Within GGA-PBEsol, yttrium scandium indium nitride (YScIn2N4) [Pmm2] (remark: without LO-TO splitting) is found to have a maximum zone-center phonon frequency (no LO-TO splitting) of 579 cm-1.
Within vdW-DF3-opt2, zirconium indium nitride (Zr2InN) [P63/mmc] ((11-20) plane strained biaxially by -1%) is found to have a D(E) averaged from about 0.2 eV below to about 0.2 eV above EF of 0.415 states/eV per atom.
Pt3SO5 [R3] was studied in HSE06+D3(BJ), where its bulk modulus K equals 85 GPa.
Within GGA-PBEsol, Cd3ZnSe4 [Cm] is found to have a computed E_gap of 0.60 eV.
Within r²SCAN, BeCdSSe [Pmm2] is found to have a shear sound speed (polycrystalline) of 2.531 km s⁻¹ and a ΘD (elastic) of 306.2 K.
CsRbSb2F8 [C2] was studied in PBE0, where its computed min. direct gap equals 6.378 eV.
ordered In0.5Al0.5P [P-4m2] ((110) plane strained biaxially by +1.5%) was studied in r²SCAN, where its volume equals 23.2 Å³ per atom.
MgHfCu2Ga2 [P-3m1] was studied in BEEF-vdW, where its D(E) averaged from about 0.2 eV below to about 0.2 eV above EF equals 0.291 states/eV per atom.